{"formula": "Au₃Hf/amorphous HfO₂ interface", "xc": "r2SCAN", "remark": "a learned potential made the glass; this method failed a lab check: effective work function on HfO₂", "Φm,eff [eV]": 3.86}
{"formula": "Pd₃Al/amorphous HfO₂ interface", "xc": "r2SCAN", "remark": "a learned potential made the glass; this method failed a lab check: effective work function on HfO₂", "Φm,eff [eV]": 4.40}
{"formula": "W₃Mg/amorphous SiO₂ interface", "xc": "r2SCAN", "remark": "a learned potential made the glass", "Φm,eff [eV]": 3.37, "Φm of the separated electrode [eV]": 3.36, "unrelaxed work of adhesion [J/m2]": 1.56}
{"formula": "Pt3Re on amorphous SiO2", "xc": "r2SCAN", "remark": "a learned potential made the glass", "Φm,eff [eV]": 4.97, "Φm of the separated electrode [eV]": 5.13, "unrelaxed work of adhesion [J/m2]": 0.551}
{"formula": "IrPt/amorphous SiO₂ interface", "xc": "r2SCAN", "remark": "a learned potential made the glass", "Φm,eff [eV]": 5.03, "Φm of the separated electrode [eV]": 5.37, "unrelaxed work of adhesion [J/m2]": 0.358}
{"formula": "Al₃Zr/amorphous Al₂O₃ interface", "xc": "r2SCAN", "remark": "a learned potential made the glass; this method failed a lab check: effective work function on HfO₂", "Φm,eff [eV]": 3.73}
{"formula": "MoTa/amorphous HfO₂ interface", "xc": "r2SCAN", "remark": "a learned potential made the glass; this method failed a lab check: effective work function on HfO₂", "Φm,eff [eV]": 3.78}
{"formula": "PtSn/amorphous ZrO₂ interface", "xc": "r2SCAN", "remark": "a learned potential made the glass; this method failed a lab check: effective work function on HfO₂", "Φm,eff [eV]": 4.40}
{"formula": "AuOs on amorphous SiO2", "xc": "r2SCAN", "remark": "a learned potential made the glass", "Φm,eff [eV]": 4.55, "Φm of the separated electrode [eV]": 4.90, "unrelaxed work of adhesion [J/m2]": 0.116}
{"formula": "Pt3Mg on amorphous SiO2", "xc": "r2SCAN", "remark": "a learned potential made the glass", "Φm,eff [eV]": 4.02, "Φm of the separated electrode [eV]": 3.98, "unrelaxed work of adhesion [J/m2]": 0.837}
{"formula": "Al₃Cd/amorphous Al₂O₃ interface", "xc": "r2SCAN", "remark": "a learned potential made the glass; this method failed a lab check: effective work function on HfO₂", "Φm,eff [eV]": 3.61}
{"formula": "IrTa/amorphous Al₂O₃ interface", "xc": "r2SCAN", "remark": "a learned potential made the glass; this method failed a lab check: effective work function on HfO₂", "Φm,eff [eV]": 4.09}